PBEsol+SOC predicts that KNp2Te6 (#71) has a calculated band gap Eg of 0.00 eV.
evGW@r2SCAN predicts that PbCu2TiS4 (#23) (P = 3 GPa) has a calculated smallest valence-to-conduction band gap at the same k-point of 1.067 eV.